Computed values

rutile-type TiO2–GeO2 superlattice with (110) interfaces, repeating sequence of 2 then 2 cation planes, unstressed cell
functional: LDA
remark: not checked against measurements
energy relative to 0.5 rutile TiO2 + 0.5 rutile GeO2: 24.4 meV per formula unit